crystal & case & method & remark & base-10 logarithm of the per-site net rate in s⁻¹ at 150 °C, assuming no competing reactions & base-10 logarithm of the per-site net rate in s⁻¹ at 250 °C, assuming no competing reactions & base-10 logarithm of the per-site net rate in s⁻¹ at 350 °C, assuming no competing reactions & base-10 logarithm of the per-site net rate in s⁻¹ at 450 °C, assuming no competing reactions \\
\hline
methylated amorphous SiO2 (a model of SiOCH), with 2.8 Si-CH3 and 1.4 OH per nm², carrying the product of O-H* + Ru(PhEt)(Et-chd) → O-Ru(PhEt)(Et-chd·H)* & reaction Ru(PhEt)(Et-chd·H)* + H2 → RuH(PhEt)(Et-chd·H)* + H* (with that H on an atom that held the fragment), 1.45 nm² cell, gas at 10 Pa & transition-state theory on optB88-vdW//r2SCAN+rVV10 & not checked against measurements; a by-product's leaving isn't counted; a lower path may exist; a product has no bond to the surface, and might desorb; one patch of a glass that a learned potential made; other bonds change too; the product can fall back, so it assumes a further step that takes 1 s; the slab may have a lower form & -10.6 & -8.0 & -7.4 & -7.8 \\